Simulation summary

With PBE, we obtain for a (010) slab of ordered In₀.₂Ga₀.₆Al₀.₂As (No. 8) (8.3-Å-thick slab) a calculated band gap of 1.14 eV.

With PBEsol, we obtain for a (001) slab of MoSi2-type AlAu₂ (No. 139) (4.4-Å-thick slab) a work function of 4.76 eV.